Computed values

Crystal  Space group  Case  Method  Remark  Calculated E$_{gap}$ [eV]  observed
hexagonal RbSrCO$_3$F  P-6m2  -  HSE06@PBE  -  5.99  -
rhombohedral Ga$_3$AlBP$_5$  R3m  ε_[11-20] = -0.75%, uniaxial  r²SCANh  -  1.56  -
Ba3RhO6  C2/m  -  DFT-HSE06  not the ground state  0.96  -
orthorhombic RbCuS  Cmcm  -  DFT-HSE06  -  2.77  -
cubic Nb$_2$RuCu  Fm-3m  -  DFT-HSE06  -  0.00  -
trigonal SrMgAu$_2$Ge$_2$  P-3m1  -  DFT-HSE06  -  0.00  -
V2PdN  P63/mmc  -  HISS  -  0.00  -
orthorhombic Ti$_3$Mo  Amm2  -  OFR2  -  0.00  -
Ir5In  P-62m  on the lattice of Pt5In  DFT-HSE06  -  0.00  -
rhombohedral TiZrSnSe$_6$  R3  -  HISS+SOC  -  0.66  -
InGaP2  Cmmm  -  DFT-HSE06  -  1.80  Ga0.5In0.5P (alloy, F-43m): band gap 1.9 eV (298 K, direct, random alloy (disordered Ga/In))
Ba2LaFeO6  Fm-3m  -  r²SCANh  not the ground state  1.83  -
tetragonal MgCdZn$_2$Te$_4$  I-42m  -  r²SCAN+rVV10  -  1.75  -
TiS  P63/mmc  -  HSE03  -  0.00  -
monoclinic AlB$_3$SbAs$_3$  Pm  -  B1WC  -  1.31  -
orthorhombic Mo$_2$ZrN  Cmmm  constrained to the Hf$_2$ZrN lattice  HISS  -  0.00  -